First-principles data

Calculations on the aqueous conversion of [Cu(C6H8N3O2)(H2O)4]⁺ (octahedral, doublet, ligand bound by 1 amine N and 1 ring N, protonated at ring N) to [Cu(C6H8N3O2)(H2O)3]⁺ (square pyramidal, doublet, ligand bound by 1 amine N and 1 ring N, protonated at ring N) (balanced by liquid water; ligand, in any protonation state: L-histidinate) with r2SCAN-D4/SMD//B3LYP-D4 with no outer waters (remark: not checked against measurements) yield a standard Gibbs energy change at 25 °C of 4.2 kJ/mol.
With PBE0-D3(BJ)/SMD//B3LYP-D4 with no outer waters, we obtain for the aqueous conversion of [Ce(HO2)(O2)(H2O)5]⁺ (roughly capped square antiprismatic, singlet, ligand bound by 3 O and 1 OH, protonated at coordinated O) to [Ce(HO2)(O2)(H2O)4]⁺ (dodecahedral, singlet, ligand bound by 3 O and 1 OH, protonated at coordinated O) (balanced by liquid water; ligand, in any protonation state: peroxide) (remark: not checked against measurements) a standard Gibbs energy change at 25 °C of -8.4 kJ/mol.
Calculations on the aqueous conversion of [Sc(C6H5O7)(OH)(H2O)3]⁻ (distorted capped trigonal prismatic, singlet, ligand bound by 1 alcohol OH and 2 carboxyl O, protonated at coordinated alcohol O) to [Sc(C6H5O7)(OH)(H2O)2]⁻ (octahedral, singlet, ligand bound by 1 alcohol OH and 2 carboxyl O, protonated at coordinated alcohol O) (balanced by liquid water; ligand, in any protonation state: citrate) with PBE0-D3(BJ)/SMD//B3LYP-D4 with no outer waters (remark: not checked against measurements) yield a standard Gibbs energy change at 25 °C of -18.1 kJ/mol.
Calculations on the aqueous conversion of [Hf(C6H4O2)2(OH)(H2O)2]⁻ (pentagonal bipyramidal, singlet, ligand bound by 4 phenolic O) to [Hf(C6H4O2)(C6H5O2)(OH)2(H2O)]⁻ (octahedral, singlet, ligand bound by 3 phenolic O, protonated at phenolic O) (balanced by liquid water; ligand, in any protonation state: catecholate) with r2SCAN-D4/SMD//B3LYP-D4 with no outer waters (remark: not checked against measurements) yield a standard Gibbs energy change at 25 °C of 10.8 kJ/mol.